DFT results

[HSE06] Mg3HgTe4 (P-43m): computed band gap = 2.0 eV
[PBEsol] Tl3TeBr (No. 12), biaxially strained by +3% in the (100) plane: computed band gap = 0.2 eV
[PBEsol] Ti2AgAu5 (Cmmm): shear sound speed (polycrystalline) = 1.699 km/s, θD from the mean sound velocity = 224.2 K
[WC] ordered Cd0.75Zn0.25O (No. 215), biaxially strained by +0.5% in the (110) plane: V/N = 15 Å3/atom